Compound, Theory, Result
"B-on-Si defect in atomic layer 3 (site 2, next to 4 Si atoms) of the Si/amorphous Ti₀.₃₃Si₀.₆₇ junction, sample 3", HSE06+SOC (our DFT code), segregation energy ΔE_seg vs. bulk -0.542 eV; Φ_Bn shift 0.809 eV
"S-on-Si defect in atomic layer 3 (site 3, next to 4 Si atoms) of the Si/amorphous Hf₀.₅₀Si₀.₅₀ junction, sample 4", HSE06+SOC, segregation energy ΔE_seg vs. bulk -1.21 eV; Φ_Bn shift -0.491 eV
"Sb dopant occupying Si site 2 in layer 4 of an amorphous Ti₀.₅₀(Si,Ge)0.50 contact to Si₀.₅Ge₀.₅ (2 Ge and 2 Si nearest neighbors, sample 13)", "r2SCAN (VASP, relaxed)", segregation energy ΔE_seg vs. bulk -0.765 eV; Φ_Bn shift -0.539 eV; ΔV (doped − undoped) 8.76 Å³
"In-for-Ge substitution in the amorphous layer of the Ti₀.₅₀(Si,Ge)0.50/Si₀.₅Ge₀.₅ junction (wide sample 3, site 17, local environment: 5 Ti, 1 Ge, 3 Si)", "HSE06 (VASP, unrelaxed)", segregation energy ΔE_seg vs. bulk 0.0895 eV; Φ_Bn shift -0.00321 eV
"P-on-Si defect in atomic layer 4 (site 1, next to 4 Si atoms) of the Si/amorphous Ti₀.₅₀Si₀.₅₀ junction, sample 3", "r2SCAN (VASP, relaxed)", segregation energy ΔE_seg vs. bulk -0.0269 eV; Φ_Bn shift -0.312 eV; ΔV (doped − undoped) 2.66 Å³
"a-Ti₀.₅₀(Si,Ge)0.50/Si₀.₅Ge₀.₅ interface model 11 with As_Ge in plane 3 (site 3, first shell of 1 Ge and 3 Si)", "r2SCAN (VASP, relaxed)", segregation energy ΔE_seg vs. bulk -0.46 eV; Φ_Bn shift -0.942 eV; ΔV (doped − undoped) 0.993 Å³
"Al for Ge in the film (site 6, with 3 Ti, 1 Ge and 2 Si as neighbours) at a contact of amorphous Ti0.33(Si,Ge)0.67 on Si0.5Ge0.5, sample 3", "PET-MAD (a learned potential, unrelaxed)", segregation energy ΔE_seg vs. bulk -0.13 eV
"S-for-Ge substitution in the amorphous layer of the Ti₀.₅₀(Si,Ge)0.50/Si₀.₅Ge₀.₅ junction (wide sample 4, site 15, local environment: 5 Ti, 2 Ge, 2 Si)", "PET-MAD (a learned potential, unrelaxed)", segregation energy ΔE_seg vs. bulk -1.79 eV